{"compound": "Ti2NbPtN", "space_group": "P4/mmm", "method": "DFT (r2SCAN)", "magnetic moment per atom [μB per atom]": 0.2}
{"compound": "S6SnU2", "space_group": "C2/m, #12", "method": "r²SCAN+rVV10", "magnetic moment per atom [μB per atom]": 0.0}
{"compound": "Al6FeIr5", "space_group": "Cmmm, #65", "method": "DFT (r2SCAN)", "magnetic moment per atom [μB per atom]": 0.0}
{"compound": "FeIr2Rh", "space_group": "I4/mmm, #139", "method": "DFT (r2SCAN)", "magnetic moment per atom [μB per atom]": 0.9}
{"compound": "HgNp3O12Rb2", "space_group": "C2/m, #12", "method": "DFT (r2SCAN)", "magnetic moment per atom [μB per atom]": 0.1}
{"compound": "MnPtRh2", "space_group": "I-4m2, #119", "method": "DFT (r2SCAN)", "magnetic moment per atom [μB per atom]": 0.0}
{"compound": "Li3O4Pu", "space_group": "I4/mmm, #139", "method": "DFT (r2SCAN)", "magnetic moment per atom [μB per atom]": 0.0}
{"compound": "Br6CrKMg", "space_group": "P-31c, #163", "method": "r²SCAN+U+rVV10", "magnetic moment per atom [μB per atom]": 0.3}
{"compound": "SrGdCuTe2S", "space_group": "Cmcm", "method": "r²SCAN+rVV10", "magnetic moment per atom [μB per atom]": 0.0}
{"compound": "CuAu2F8", "space_group": "P-1", "method": "r²SCAN+rVV10", "magnetic moment per atom [μB per atom]": 0.1}
{"compound": "Cl8In2PaPb", "space_group": "P2/m, #10", "method": "r²SCAN+rVV10", "magnetic moment per atom [μB per atom]": 0.1}
{"compound": "K3MnO3", "space_group": "P21/c, #14", "method": "r²SCAN+U", "magnetic moment per atom [μB per atom]": 0.0}